Simulation summary

hydroxylated m-HfO2(-111) surface (OH coverage: 2.3 nm⁻² terminal, 2.3 nm⁻² bridging), band of the Si-O stretch of O bonded to Hf and Si (mixed with the skeletal bend at Si bonded to three C and O; bend of OH bonded to two Hf; one mode per cell) at the reacting site after the step O-H* + SiMe3Cl → O-SiMe3* + HCl, 1.3 nm² supercell by PBEsol (remark: not checked against measurements; the product may have lower forms; rough, from few k-points) -> infrared intensity per cell, sum of the two in-plane polarizations 18 km/mol
bare p(2x2) Si(100) slab with buckled Si–Si dimers, band of the rock of CH3 bonded to C (mixed with the C-C stretch of CH3 bonded to C; rock of CH3 bonded to N; the 4th highest in wavenumber of 4 such; 2 modes per cell) at the reacting site after the step Hf(NEtMe)4 → Hf(NEtMe)3* + NEtMe*, 1.2 nm² supercell by rev-vdW-DF2 (remark: not checked against measurements; the product may have lower forms) -> out-of-plane IR intensity per cell 18 km/mol
β-Si3N4(0001) with 6.0 NH2 and 6.0 NH per nm², band of the skeletal bend at Mo bonded to five C and N (mixed with the skeletal bend at C bonded to Mo and O; 2 modes per cell) at the reacting site after the step Mo(CO)6 → Mo(CO)5* + CO, 1.5 nm² cell by PBEsol (remark: not checked against measurements; the product may have lower forms) -> out-of-plane IR intensity per cell 29 km/mol
α-cristobalite SiO2(101) surface with 4.9 single silanol groups per nm², band of the bend of OH bonded to Hf (mixed with the torsion of OH bonded to Si; one mode per cell) at the reacting site after the step O-HfCl3* + H2O → O-HfCl2(OH)* + HCl (earlier: HfCl4 binds at O-H and loses Cl as HCl), 1.6 nm² supercell by r2SCAN+rVV10 (remark: not checked against measurements; the product may have lower forms) -> out-of-plane IR intensity per cell 20 km/mol
AlN(0001), with OH on three in four of the top Al atoms and H2O on the rest, band of the O-H stretch of weakly hydrogen-bonded OH bonded to Al (the higher in wavenumber of 2 such; one mode per cell), 1.0 nm² cell by r2SCAN+rVV10 (remark: not checked against measurements; the slab has an unscreened polarization field; noisy force constants) -> out-of-plane IR intensity per cell 5.1 km/mol
H-covered 4H-SiC(000-1) with bilayer steps, band of the antisymmetric deformation of SiH3 bonded to Si (2 modes per cell) at the reacting site after the step SiH2(g) + H* → SiH3* (at a surface Si atom at a step's edge; with very narrow terraces), 2.6 nm² cell by r2SCAN+rVV10 (remark: not checked against measurements; the product may have lower forms) -> out-of-plane IR intensity per cell 10 km/mol
Ge(100)-(2×1), with one OH and one H on each dimer, and every OH on the same side of the row, band of the umbrella of CH3 bonded to N (3 modes per cell) at the reacting site after the step O-H* + Hf(NEtMe)4 → O-Hf(NEtMe)3* + HNEtMe, 1.3 nm² cell by PBEsol (remark: not checked against measurements; the product may have lower forms; rough, from few k-points) -> infrared intensity per cell, sum of the two in-plane polarizations 25 km/mol
hydroxylated α-Al2O3(0001) surface with 15.3 bridging OH groups per nm², band of the bend of OH bonded to two Al (2 modes per cell) at the reacting site after the step O-H* + SiH2Cl2 → O-SiH2Cl* + HCl, 1.4 nm² supercell by r2SCAN+rVV10 (remark: not checked against measurements; the product may have lower forms; less sure, as it couples to atoms that were held) -> out-of-plane IR intensity per cell 16 km/mol
clean Si0.75Ge0.25(001)-2×1, band of the rock of SiH2 bonded to two Si (mixed with the motion of the slab's own bonds; torsion of SiH2 bonded to Si; the lower in wavenumber of 2 such; one mode per cell) at the reacting site after the step Si2H6(g) → Si2H5* + H* (at the two atoms of one dimer (bare Si and bare Si)), 2.4 nm² supercell by rev-vdW-DF2 (remark: not checked against measurements; the product may have lower forms; less sure, as it couples to atoms that were held) -> out-of-plane IR intensity per cell 0.9 km/mol
GaN(0001), with OH on three in four of the top Ga atoms and H2O on the rest, band of the O-H stretch of hydrogen-bonded OH2 bonded to Ga (the highest in wavenumber of 5 such; one mode per cell), 1.0 nm² cell by PBEsol (remark: not checked against measurements; the slab has an unscreened polarization field) -> out-of-plane IR intensity per cell 1.1 km/mol